Simulation summary

formula	case	method	remark	ΔE_rxn per molecule (vs uncoated surface + gas, negative if favourable) [eV]	reaction energy per unit area relative to the uncoated surface and gas-phase molecules (negative = favorable) [eV/nm²]	work function of the unfunctionalized surface [eV]
unmodified platinum (111)	ordered monolayer of the phosphonic acid C10H6F17O3P (R-PO(OH)2 → RPO3* + H2, R = 1H,1H,2H,2H-perfluorodecyl), 3.75 molecules per square nanometre, with 1 in the computational cell	rev-vdW-DF2	not checked against measurements	-0.44	-1.6	5.99